First-principles data

Ag3S8Zr3 [R-3m] | r2SCAN+SOC | DOS within ~0.4 eV of E_F 0.280 states/eV per atom
D88 Si3Zr5 | DFT-PBEsol | DOS within ~0.4 eV of E_F 0.517 states/eV per atom
K2N6NiO12Pb [Fm-3], V_O⁰ center, periodic cell with 44 atoms | DFT-r2SCAN | mean radial displacement of the defect's first coordination shell (positive outward) -0.081 Å | maximum host-atom displacement Δr_max 0.132 Å
Al2NbRu3 [P4/mmm], V_Al⁰ center, 24-atom host supercell, chemical potentials taken from the elemental phases | DFT-HSE06 (remark: doubtful: it includes the strain energy of another functional's geometry) | defect formation energy 5.32 eV